DFT results

formula  space group  method  calculated minimum direct band gap [eV]
orthorhombic MgFeGeO4  Imma  HSE06  2.58